Computed values

r2SCAN+rVV10 predicts that the reaction N-Si(SiCl3)Cl2* + N2H4 → N-Si(SiCl3)Cl(NHNH2)* + HCl (co-reactant's ligand exchange; following N-H* + Si2Cl6 → N-Si(SiCl3)Cl2* + HCl; the grafted Si is bonded to one NH of the surface; SiCl3 = trichlorosilyl) on β-Si3N4(0001) surface with 6.0 NH2/nm² and 6.0 NH/nm² (A = 1.50 nm² per surface cell) has a Si-N bond length of the newly formed bond in the product of 1.70 Å.